Simulation summary

gas-phase dissociative ionization e⁻ + SnMe3(CF3) → SnMe3⁺ + CF3 + 2 e⁻
functional: ωB97M-V//ωB97X-D3(BJ)
remark: not checked against measurements
thermochemical threshold Eth(0 K): 9.43 eV

gas-phase ion-pair dissociation e⁻ + AsO2(OH) → AsO(OH)⁺ + O⁻ + e⁻
functional: r²SCAN-D4//ωB97X-D3(BJ)
remark: not checked against measurements
thermochemical threshold Eth(0 K): 11.94 eV

the gas-phase dissociative electron attachment e⁻ + BF3 → BF2 + F⁻
functional: CCSD(T)//ωB97X-D3(BJ)
remark: not checked against measurements
thermochemical threshold Eth(0 K): 3.98 eV

gas-phase dissociative electron attachment e⁻ + HfCp2(OH) → HfCp2 + OH⁻
functional: PBE0-D3(BJ)//ωB97X-D3(BJ)
remark: not checked against measurements; a ground state's spin is unsure
thermochemical threshold Eth(0 K): 3.76 eV

electron-impact ion-pair formation from gas-phase As(OH)3 yielding As(OH)2⁺ and OH⁻
functional: B2GP-PLYP-D3(BJ)//ωB97X-D3(BJ)
remark: not checked against measurements
thermochemical threshold Eth(0 K): 9.60 eV

the gas-phase dissociative ionization e⁻ + SiH2(OSiH3) → SiH2⁺ + SiH3O + 2 e⁻
functional: ωB97M-V//ωB97X-D3(BJ)
remark: not checked against measurements
thermochemical threshold Eth(0 K): 13.37 eV

the gas-phase dissociative electron attachment e⁻ + HfCl4(C2H4) → HfCl3(C2H4) + Cl⁻
functional: B2GP-PLYP-D3(BJ)//ωB97X-D3(BJ)
remark: not checked against measurements
thermochemical threshold Eth(0 K): 0.69 eV

Br⁻ production by DEA to gas-phase SnH2Br2 with SnH2Br as the neutral fragment
functional: PBE0-D3(BJ)//ωB97X-D3(BJ)
remark: not checked against measurements
thermochemical threshold Eth(0 K): 0.04 eV

electron-induced loss of a singly charged hydrogen cation from gas-phase GeH(NH2) leaving neutral Ge(NH2) and 2 free electrons
functional: B2GP-PLYP-D3(BJ)//ωB97X-D3(BJ)
remark: not checked against measurements
thermochemical threshold Eth(0 K): 16.43 eV

gas-phase ion-pair dissociation e⁻ + TaCl3I → TaCl2I⁺ + Cl⁻ + e⁻
functional: CCSD(T)//ωB97X-D3(BJ)
remark: not checked against measurements
thermochemical threshold Eth(0 K): 8.15 eV

gas-phase dissociative ionization e⁻ + SnMe3(NMe2) → SnMe3 + NMe2⁺ + 2 e⁻
functional: B2GP-PLYP-D3(BJ)//ωB97X-D3(BJ)
remark: not checked against measurements; a ground state's spin is unsure; the ion is taken intact, though it has a lower isomer
thermochemical threshold Eth(0 K): 11.56 eV

gas-phase ion-pair dissociation e⁻ + SiCl2(OH2) → SiCl(OH2)⁺ + Cl⁻ + e⁻
functional: CCSD(T)//ωB97X-D3(BJ)
remark: not checked against measurements
thermochemical threshold Eth(0 K): 7.13 eV

electron-induced loss of a singly charged chlorine cation from gas-phase NH2Cl leaving neutral NH2 and 2 free electrons
functional: B2GP-PLYP-D3(BJ)//ωB97X-D3(BJ)
remark: not checked against measurements
thermochemical threshold Eth(0 K): 15.32 eV

gas-phase dissociative ionization e⁻ + Mo(EtCp)(CO)2 → Mo(EtCp)(CO)⁺ + CO + 2 e⁻
functional: B2GP-PLYP-D3(BJ)//ωB97X-D3(BJ)
remark: not checked against measurements
thermochemical threshold Eth(0 K): 8.50 eV

gas-phase ion-pair formation e⁻ + [AlMe2Cl]2 → AlMe2Cl⁺ + AlMe2Cl⁻ + e⁻
functional: CCSD(T)//ωB97X-D3(BJ)
remark: not checked against measurements
thermochemical threshold Eth(0 K): 10.51 eV

gas-phase ion-pair dissociation e⁻ + GeOF → GeF⁺ + O⁻ + e⁻
functional: PBE0-D3(BJ)//ωB97X-D3(BJ)
remark: not checked against measurements
thermochemical threshold Eth(0 K): 10.18 eV

the gas-phase dissociative electron attachment e⁻ + GeMe2Et → GeMeEt + CH3⁻
functional: CCSD(T)//ωB97X-D3(BJ)
remark: not checked against measurements
thermochemical threshold Eth(0 K): 2.01 eV

the gas-phase ion-pair formation e⁻ + SiMe3(nBu) → SiMe3⁻ + nBu⁺ (rearranged) + e⁻
functional: ωB97M-V//ωB97X-D3(BJ)
remark: not checked against measurements
thermochemical threshold Eth(0 K): 9.91 eV

O⁻ production by DEA to gas-phase IrO2I with IrOI as the neutral fragment
functional: ωB97M-V//ωB97X-D3(BJ)
remark: not checked against measurements; unsure, as CCSD(T) disagrees; includes a large, rough spin-orbit shift; a ground state's spin is unsure; spin-contaminated
thermochemical threshold Eth(0 K): 3.47 eV

S⁻ production by DEA to gas-phase GeS2 with GeS as the neutral fragment
functional: B2GP-PLYP-D3(BJ)//ωB97X-D3(BJ)
remark: not checked against measurements
thermochemical threshold Eth(0 K): 0.67 eV

gas-phase dissociative ionization e⁻ + BMe2(NEt2) → BMe(NEt2)⁺ + CH3 + 2 e⁻
functional: r²SCAN-D4//ωB97X-D3(BJ)
remark: not checked against measurements
thermochemical threshold Eth(0 K): 9.50 eV

gas-phase dissociative ionization e⁻ + TiCl2(OEt) → TiCl(OEt) + Cl⁺ + 2 e⁻
functional: ωB97M-V//ωB97X-D3(BJ)
remark: not checked against measurements
thermochemical threshold Eth(0 K): 17.68 eV

gas-phase dissociative electron attachment e⁻ + ZrCl3(Me-amd) → ZrCl3⁻ + Me-amd, Me-amd: N,N'-dimethylacetamidinato
functional: PBE0-D3(BJ)//ωB97X-D3(BJ)
remark: not checked against measurements; a ground state's spin is unsure
thermochemical threshold Eth(0 K): 3.34 eV

gas-phase ion-pair formation e⁻ + Cu(hfac)(vtms) → Cu(vtms)⁺ (rearranged) + hfac⁻ + e⁻, hfac: hexafluoroacetylacetonato, vtms: vinyltrimethylsilane
functional: r²SCAN-D4//ωB97X-D3(BJ)
remark: not checked against measurements
thermochemical threshold Eth(0 K): 6.87 eV